With HSE06, we obtain for Cd<sub>2</sub>Cl<sub>2</sub>S (space group P-3m1, trigonal) a calculated min. direct gap of 3.11 eV.
Calculations on Ca2CuGa2As3 (space group P-6m2) with r2SCAN+rVV10 yield a formation energy from the elements of -0.8 eV atom⁻¹.
Calculations on CdMn<sub>2</sub>PtTe<sub>40</sub>Zn<sub>36</sub> (space group P1, triclinic) with r2SCAN yield a calculated density of 5.67 g/cc, an E<sub>compound</sub> − E<sub>competing</sub> phases of 27 meV per atom and an E<sub>coh</sub> per atom of 2.50 eV atom⁻¹.
Calculations on the Ir<sub>2</sub>SbSn<sub>2</sub> (0001) surface (space group P6<sub>3</sub>/mmc, hexagonal) (sites: 1) with RPA, on RPBE's structures yield a H adsorption energy (RPA) of -0.09 eV, a S adsorption energy (RPA) of -0.62 eV and a RPA adsorption energy difference ΔE_H* − ΔE_S* of 0.53 eV.
With PBEsol, we obtain for Ga<sub>3</sub>Pd<sub>4</sub>Sn (space group P2<sub>1</sub>, monoclinic) a shear elastic modulus of 55 GPa and a modulus of elasticity in tension of 146 GPa.
Calculations on PbTa<sub>13</sub>W<sub>6</sub> (space group Cmcm, orthorhombic) with r2SCAN+rVV10 yield a formation energy from the elements of 0.0 eV atom⁻¹.
With r2SCAN, we obtain for IrO<sub>9</sub>V<sub>3</sub> (space group P-6c2, hexagonal) a net magnetic moment μ of 0.0 Bohr magnetons per atom.
With r2SCAN, we obtain for CoPt (space group C2/m) a net magnetic moment μ of 1.2 Bohr magnetons per atom. Experimentally, CoPt (tetragonal, P4/mmm) has a saturation moment per atom of 1.18 μB (low temperature).
With HSE06, we obtain for MoN<sub>3</sub>Sm (space group R3c, rhombohedral) (remark: 4f levels left out) a calculated min. direct gap of 2.41 eV and a calculated electronic band gap E<sub>g</sub> with SOC included of 2.05 eV.
Calculations on the β-gallium(II) sulfide (0001) surface with r2SCAN yield a surface energy σ of 0.0 J/m².
Calculations on Be<sub>3</sub>MgTe<sub>6</sub>Zn<sub>2</sub> (space group I-42d, tetragonal) (carriers: holes) with HSE06 yield a smallest principal hole effective mass (HSE06) of 0.48 m_e, a largest eigenvalue of the HSE06 hole effective mass tensor of 0.48 m_e, an assured m*<sub>DOS</sub>,h (HSE06) of 0.75 m_e, a p-type Fermi surface complexity factor calculated with the HSE06 hybrid functional of 2.0, an assured p-type complexity factor at the HSE06 level of 2.0 and a smallest HSE06 direct gap between the top two valence bands near the band edge of 0.00 eV.
With r2SCAN, we obtain for CoGeMnNi (space group F-43m, cubic) a formation energy from the elements of -0.3 eV atom⁻¹.
Calculations on O<sub>13</sub>Ru<sub>4</sub>Tl<sub>4</sub> (space group F-43m, cubic) with r2SCAN yield a net magnetic moment μ of 0.0 Bohr magnetons per atom.
Calculations on BrC<sub>7</sub>Ga<sub>4</sub>Sc<sub>2</sub>Zr<sub>10</sub> (space group R-3m, rhombohedral) with r2SCAN yield an E<sub>compound</sub> − E<sub>competing</sub> phases of 30 meV per atom and a N(E<sub>F</sub>) of 0.28 per eV per atom.
With r2SCAN, we obtain for KNb<sub>2</sub>O<sub>6</sub>Rb (space group P4/mmm, tetragonal) a compression modulus of 74 GPa.
Calculations on Lu2MgNiO6 (space group P21/c) with r2SCAN+U yield a mean atomic volume of 10 Å3/atom.